Calculated properties

With r²SCAN+rVV10, we obtain for Zn on the Co site (next to 9 Co and 3 Rh) in RhCo2Ag (space group P3m1) (1 out of 18) (remark: doubtful: the cells may differ in a second way, such as a distortion that only some of them made, so their differences needn't come from the stated change) a density of states within about 0.4 eV of the Fermi energy of 0.700 states/eV per atom. With LDA, we obtain for RaPtBiO6 (space group P312) a density of states within about 0.4 eV of the Fermi energy of 0.630 states/eV per atom. Calculations on Mo on the Cr site in quaternary Heusler CrFeCoGa (1 out of 8) with PBEsol yield a density of states within about 0.4 eV of the Fermi energy of 0.970 states/eV per atom, a spin polarisation of the electronic states near the Fermi level of 76.11 %, a cell spin magnetic moment of 16.07 Bohr magnetons and a largest on-site spin moment of 1.474 Bohr magnetons. With rVV10, we obtain for N on the S site (site 1 of 6) in TaMoS3Te (space group Pm) (1 out of 12) a density of states within about 0.4 eV of the Fermi energy of 0.428 states/eV per atom. With HSE06, we obtain for Ta substituting for Nb in NbAu2 (space group P6/mmm) (1 in 9) a density of states within about 0.4 eV of the Fermi energy of 0.252 states/eV per atom. With GAM, we obtain for Co on the Pt site in Sr5PtAg2 (space group P-1) (1 out of 4) a density of states within about 0.4 eV of the Fermi energy of 0.770 states/eV per atom. With r²SCAN+SOC, we obtain for As on the Si site (4-fold site) in Ca2Rh4AlSi3 (space group C222) (1 out of 9) a density of states within about 0.4 eV of the Fermi energy of 0.409 states/eV per atom. Calculations on Zn on the In site in Sr2MgIn2 (space group P4/mbm) (1 out of 12) with AM05 (remark: doubtful) yield a density of states within about 0.4 eV of the Fermi energy of 0.795 states/eV per atom.